Calculated properties

Crystal & Space group & Theory & Formation energy from the elements [eV per atom] \\
\hline
monoclinic InSCl & P2$_{1}$/m & DFT (r2SCAN) & -1.02 \\